crystal, space group, case, theory, result
BaMnIn3, Pm-3m, -, GGA-PBEsol, mean atomic volume 26.2 Å³/atom
La₅Ru₂Sn, "Fmmm, no. 69", "Oᵢ⁰ defect, 32-atom simulation cell", DFT-LDA, density of electronic states g(E) within roughly 0.4 eV on either side of the Fermi level 0.800 states/eV per atom